{"compound": "a shorted capacitor of tetragonal (P4mm) PbZr0.5Ti0.5O3 (001) between Ni(001) electrodes", "system": "17 cation planes thick, ending in (Zr,Ti)O2, ordered alloy, fcc Ni strained to fit the film, abrupt single-domain model, planes counted from the interface that the polarization points away from", "method": "r2SCAN+rVV10", "remark": "not checked against measurements", "mean cation Bader charge in cation plane 7 [e]": 2.47, "mean cation Bader charge in cation plane 8 [e]": 1.40, "mean cation Bader charge in cation plane 9 [e]": 2.47, "mean cation Bader charge in cation plane 10 [e]": 1.40, "mean cation Bader charge in cation plane 11 [e]": 2.47, "mean cation Bader charge in cation plane 12 [e]": 1.40}
{"compound": "amorphous InGaO_x (In/Ga = 3/1)", "system": "O atom (bonded to 3 In and 1 Ga; to 2 In and 1 Ga without the defect; 3.50 Å from the defect) at an O vacancy holding two H (charge 0; as two H on metals; the missing O was bonded to 3 In and 1 Ga; nearest metals In at 2.1 Å, Ga at 2.2 Å, In at 2.3 Å, In at 2.4 Å and In at 3.3 Å)", "method": "r2SCAN", "remark": "such values missed their lab check; a learned potential made the glass", "quadrupole coupling C_Q of ¹⁷O [MHz]": -3.62, "field-gradient asymmetry η": 0.76}
{"compound": "amorphous In-Ga-Zn oxide (In:Ga:Zn = 3:2:1)", "system": "O atom (bonded to 3 In and 1 Zn; 3.00 Å from the defect) at interstitial H (charge -1; as H on metal; nearest metals Ga at 1.6 Å, Zn at 1.8 Å, Ga at 2.9 Å, Ga at 3.2 Å and In at 3.4 Å)", "method": "LAK on r2SCAN geometries", "remark": "such values missed their lab check; a learned potential made the glass; usually not the lowest form at this charge", "quadrupole coupling C_Q of ¹⁷O [MHz]": -2.13}
{"compound": "Si (elemental silicon)", "system": "As_Si–Te_Si complex, total magnetic moment 1 μB for q = +2 and 0 μB for q = +1", "method": "r2SCAN", "remark": "it has rearranged away from the named sites; the pair isn't bound at some charges; one charge would lose its carrier to a band; from an extrapolated curve; such values missed their lab check", "relaxation energy (charge +2, from the geometry of charge +1) [eV]": 0.38}
{"compound": "N(CH3)2 adsorbed on C-precovered (8.6 nm⁻²) Al-terminated Al3Ti(110)", "system": "surface cell area 1.4 nm²", "method": "optB88-vdW//rev-vdW-DF2", "remark": "the same calculation in rev-vdW-DF2 missed its lab check on clean surfaces; the surface itself rearranges; the layer rearranges into a lower form than its reference; the layer has a lower arrangement that the search missed; may include a further rebuilding of the surface", "formation energy (against CH4(g), NH3(g) and H2(g)) [eV]": -0.55, "change in adsorption energy from the clean surface (positive if weaker) [eV]": -1.21}
{"compound": "α-aluminium oxide", "space_group": "#167", "system": "Zn_Al–Zr_Al complex, charge -1, spin 1/2, about C1 symmetry, nucleus: Al with 6 O at 1.78 to 2.01 Å, 3.64 Å from the atom with the most spin", "method": "HSE06", "remark": "the isotropic part lacks core polarization", "principal ²⁷Al hyperfine value (smallest in size) [MHz]": 24.0, "principal ²⁷Al hyperfine value (middle in size) [MHz]": 24.1, "principal ²⁷Al hyperfine value (largest in size) [MHz]": 27.7}
{"compound": "OH⁻-mediated Si–Ge bond scission in the SiGe model cluster Si(GeH3)(OH)2-GeH3 in water", "system": "extra explicit waters: 4, etchant: 1 M, mechanism: associative", "method": "ωB97M-V/SMD//B3LYP-D4", "remark": "this method missed its lab check; in ωB97M-V/SMD it lies below a neighboring minimum, so is no barrier from that side", "Gibbs energy of the second transition state relative to the separated reactants (Si-Ge breaks, 25 °C) [kJ/mol]": 0.4}
{"compound": "bare Ir(111)", "system": "ordered monolayer of the amine C6H7N (R-NH2 → RNH2*, R = phenyl), 3.93 molecules per nm², 2 per cell", "method": "rev-vdW-DF2", "remark": "this kind of calculation missed its lab check; such tilts were far too large", "mean tilt of the tails from the surface normal [degrees]": 46}
{"compound": "MoO2Br2* → MoOBr2* + O* on I-precovered, Si-terminated tetragonal MoSi2(112) (5.6 I/nm²)", "system": "surface cell area 1.24 nm²", "method": "harmonic transition-state theory on RPBE//rev-vdW-DF2", "remark": "the barrier may be too high, as the path starts above the reactants' lowest state; the surface itself rearranges; the layer rearranges into a higher form than its reference, and a lower one may exist; the search may have missed a lower arrangement of the layer; may be too fast, as any rise to the separated fragments isn't counted", "log10 of the reaction probability per collision from the gas (300 °C, if the layer doesn't block it)": -21.9}
{"compound": "wurtzite Al0.67Sc0.33N(0001) capacitor with short-circuited Nb(111) electrodes", "system": "8 cation planes thick, ordered alloy with zigzag chains of the rarer cation, bcc Nb strained to fit the film, abrupt single-domain model, at the interface that the polarization points away from", "method": "r2SCAN+rVV10", "remark": "not checked against measurements; the electrode is strained by up to 5.3%", "areal density of contacts from the film's N to the electrode's Nb [per nm²]": 16.9, "shortest length of contacts from the film's N to the electrode's Nb [Å]": 2.05, "mean length of contacts from the film's N to the electrode's Nb [Å]": 2.39, "areal density of contacts from the film's Al to the electrode's Nb [per nm²]": 12.1, "shortest length of contacts from the film's Al to the electrode's Nb [Å]": 2.65, "mean length of contacts from the film's Al to the electrode's Nb [Å]": 3.05}
{"compound": "thermal ALD of ScSi on Sc/Si-terminated ScSi(010) (axes c < a < b) from ScCp2Cl, then Si2Cl6, then H2", "system": "doses: 10 Pa for 2 s then 100 Pa for 10 s then 100 Pa for 10 s, with 5 s purges", "method": "a mean-field microkinetic model on r2SCAN+rVV10//rev-vdW-DF2 (worse than guessing on published processes)", "remark": "this model missed its lab check; the model has no silicide that is richer in Si; the model has no sink for the precursor's carbon, so any that stays limits growth; some by-products' volatility is assumed; saturation is unsure, as dense layers rebuild the surface; no growth of ScSi, with solid SiC favoured; that may be false, as this functional puts deposition too far uphill", "net Sc growth per cycle (200 °C) [atoms/nm²]": 0.00, "net Sc growth per cycle (300 °C) [atoms/nm²]": 0.00, "net Sc growth per cycle (400 °C) [atoms/nm²]": 0.010}
{"compound": "fluorinated monoclinic HfO2(-111), with 18.3 F per nm²", "system": "ligand transfer F* + SiCl(CH3)3 → Cl* + SiF(CH3)3, which hands Cl to a top Hf atom (originally bonded to 5 F and 3 O), 1.31 nm² cell", "method": "RPBE//r2SCAN+rVV10", "remark": "not checked against measurements; a surface atom is also pulled from its site; the starting site has a lower form; the surface is metastable, as it has a lower form", "reaction energy (from the separated reactants to the adsorbed products, before desorption) [eV]": 0.52}